DFT results

With DFT-r2SCAN, we obtain for hexagonal GaPdSc [P6<sub>3</sub>/mmc] a real permittivity ε′ at 633 nm of -2.2 and an imaginary permittivity ε″ at 633 nm of 16.
Calculations on tetragonal InLa<sub>2</sub>Pd<sub>3</sub>Si<sub>4</sub> [P-4m2] with DFT-r2SCAN yield a real permittivity ε′ at 633 nm of 4.2 and an imaginary permittivity ε″ at 633 nm of 16.
Calculations on Ho3AlC [Pm-3m] with DFT-r2SCAN yield a real permittivity ε′ at 633 nm of 13 and an imaginary permittivity ε″ at 633 nm of 15.
Calculations on LaScTaIr<sub>2</sub> [I-4m2] with DFT-r2SCAN yield a real permittivity ε′ at 633 nm of -1.1 and an imaginary permittivity ε″ at 633 nm of 24.
With DFT-r2SCAN, we obtain for rhombohedral C<sub>3</sub>SSe<sub>3</sub>Y<sub>8</sub> [R-3m] a real permittivity ε′ at 633 nm of 6.7 and an imaginary permittivity ε″ at 633 nm of 8.3.
Calculations on tetragonal BaGaPRu [P4/nmm] with DFT-r2SCAN yield a real permittivity ε′ at 633 nm of -4.8 and an imaginary permittivity ε″ at 633 nm of 10.
With r2SCAN+rVV10, we obtain for tetragonal AuBa<sub>2</sub>NPt [P4/mmm] a real permittivity ε′ at 633 nm of -3.3 and an imaginary permittivity ε″ at 633 nm of 5.2.
With DFT-r2SCAN, we obtain for orthorhombic Ca<sub>3</sub>Ga<sub>4</sub> [Immm] a real permittivity ε′ at 633 nm of -0.79 and an imaginary permittivity ε″ at 633 nm of 21.
With DFT-r2SCAN, we obtain for tetragonal InScSn<sub>2</sub> [P4/mmm] a real permittivity ε′ at 633 nm of -14 and an imaginary permittivity ε″ at 633 nm of 18.
Calculations on trigonal BaCa<sub>2</sub>In<sub>2</sub>Sr [P-3m1] with DFT-r2SCAN yield a real permittivity ε′ at 633 nm of -6.5 and an imaginary permittivity ε″ at 633 nm of 16.
With DFT-r2SCAN, we obtain for Pt9AuSn2 [P4/mmm] a real permittivity ε′ at 633 nm of -10 and an imaginary permittivity ε″ at 633 nm of 35.
Calculations on Ti4SnP2S [P-6m2] with DFT-r2SCAN yield a real permittivity ε′ at 633 nm of -3.5 and an imaginary permittivity ε″ at 633 nm of 15.